Calculated properties

compound, space group, functional, calculated E_g [eV]
Tl3AsSe2S, "Cm, #8", GW (G0W0@PBE), 1.23